Simulation summary

Task: estimate the DD-RSH-CAM result for a chlorine substitutional in C (space group Fd-3m).
Answer: shortest Cl–C bond length, q = +2 1.75 Å, magnitude of the Cl displacement from its lattice site for defect charge +2 0.17 Å, shortest Cl–C bond length, q = +1 1.74 Å, magnitude of the Cl displacement from its lattice site for defect charge +1 0.33 Å, shortest Cl–C bond length, q = 0 1.72 Å and magnitude of the Cl displacement from its lattice site for defect charge 0 0.34 Å